F at the Σ17 (530)[001] symmetric tilt boundary in bcc W, solute coverage of one atom per 0.88 nm² by r2SCAN (remark: not checked against measurements; a lower, rearranged form isn't counted) => free-surface segregation energy from a substitutional site in bulk W (negative if bound) (solute left where the cleavage finds it) -6.12 eV